r²SCAN predicts that Ti6InSb [Pm-3] has a formation energy of -0.3 eV/atom.

r²SCAN predicts that Zn3Al [R-3m] has a formation energy of 0.0 eV/atom.

r2SCAN+rVV10 predicts that LaPt3Se4 [Pm-3n] has a formation energy of -0.9 eV/atom.

r2SCAN+U predicts that AgPb2Zn2GaW2O12 [Pm] has a formation energy of -1.7 eV/atom.

r²SCAN predicts that Ca2InO(OH)3 [R3m] has a formation energy of -1.9 eV/atom.

r2SCAN+rVV10 predicts that Cu2SnBi6 [R-3m] has a formation energy of 0.1 eV/atom.

r²SCAN gives Ti5CdB8 [P-6m2] a formation energy of -1.0 eV/atom.

r2SCAN+D4 gives NbOI2 [C2] a formation energy of -1.5 eV/atom.